DFT results

When Cs2La2ZnCdSe6 (Amm2) is calculated with r²SCAN+D4, the direction-averaged optical dielectric constant is 4.797 and the long-wavelength refractive index n∞ averaged over polarisation directions is 2.190.